Computed values

1. a bilayer of GaSe-type GaInS2 (S-Ga-In-S from the bottom) in AbbA CaaC stacking, sites lettered from the bottom, anions in capitals: rev-vdW-DF2 (remark: not checked against measurements) valence band maximum with respect to the top-surface vacuum level -6.544 eV, CB edge position vs. top vacuum level -5.216 eV
2. monolayer CdCl$_2$ on monolayer GaSe in antiparallel AbbA BaC stacking, sites lettered from the bottom, anions in capitals, strained to a common lattice: rev-vdW-DF2 (remark: not checked against measurements) valence band maximum with respect to the top-surface vacuum level -5.946 eV, CB edge position vs. top vacuum level -4.375 eV